First-principles data

r²SCAN predicts that Rb2RuAs2 (space group No. 72) has a maximum atomic magnetic moment μ_max of 0.52 μB, a magnetic polarization J of 0.00 T, an absolute spin polarisation at the Fermi level of 0.00 % and an energy advantage of parallel spin alignment over the best alternative arrangement of -14 meV per magnetic atom.

r²SCAN gives Se2S (space group No. 5) a density of 3.68 g/cm³, a decomposition energy (negative if stable) of 36 meV/atom and an E_coh of 2.63 eV atom⁻¹.

r2SCANh gives KHI2 (space group No. 58) a static dielectric constant of 10.3.

r2SCAN+U, with HSE06's ε∞ gives MnV5O12 (space group P2/c) a highest phonon frequency at Γ with the non-analytical term correction of 850 cm⁻¹ and a largest principal refractive index of 2.91.